Calculated properties

Compound & Space group & System & Method & Computed electronic band gap [eV] & measured \\
\hline
CoPd5Si3 & I-4m2 & - & HISS & 0.0 & - \\
SrHfS3 & R-3 & - & r2SCAN & 2.8 & - \\
ZnIn₂GeO₆ & P3̄m1 & - & rev-vdW-DF2 & 0.0 & - \\
CaF₂ & P6₃/mmc & - & r2SCAN & 6.9 & CaF2 (Fm-3m): band gap = 12.0 eV (approximate value) \\
Mg₃BeN₂O & P4/mmm & - & PBE0 & 3.1 & - \\
ordered Mg₀.₄Cd₀.₄Zn₀.₂S & R3m & - & r2SCANh & 2.1 & - \\
ordered Hg₀.₂₅Mg₀.₅Zn₀.₂₅Te & Pmm2 & - & MS1 & 1.2 & - \\
CaZn7O8 & P3m1 & - & CAM-B3LYP & 5.8 & - \\
NaLaTi₂O₆ & P4/mmm & at p = 10 GPa & r2SCAN & 2.5 & - \\
In₂CN₂O₂ & P6₃/mmc & - & DD-r2SCANH & 4.0 & - \\
TeAsI & P3m1 & - & HSE06+D3 & 1.5 & - \\
TaNbCN & Cm & - & MS-PBEl & 0.0 & - \\
K₂NiCoH₆ & P3̄m1 & - & N12-SX & 0.0 & - \\
NaAg₂AlCl₆ & R3 & +2.4% equibiaxial strain in (101̄0), other strain components zero & GLLB-SC & 5.1 & - \\
ordered In₀.₈Al₀.₂P₀.₂As₀.₈ & Cm & biaxial ε∥ = -1%, (001) plane & LDA & 0.0 & - \\
YLuAl₂O₆ & P3̄m1 & +1% strain applied along the [11̄00] axis & HSE06 & 5.3 & - \\
YBiO₄ & I4₁/amd & - & DD-r2SCANH & 2.8 & - \\
GaPbBi₂ & Fm3̄m & - & HSE12s+SOC & 0.0 & - \\
NiB₄ & R3̄m & +1.6% equibiaxial strain in (0001), other strain components zero & OFR2 & 0.0 & - \\
TaRu₂Ni₃Al₄ & P4mm & - & PBEsol & 0.0 & - \\
Ba₂Ag₄InPb₃ & P4̄m2 & - & r2SCAN & 0.0 & - \\
Cs₂TaBr₆ & P3̄m1 & - & LDA & 0.0 & - \\
HgSe & P4₂/mnm & - & vdW-DF3-opt2 & 0.0 & HgSe (F-43m): band gap = 0.0 eV (zero-gap material) \\
Sn2H2Cl4 & P21/c & - & DD-r2SCANH & 5.7 & - \\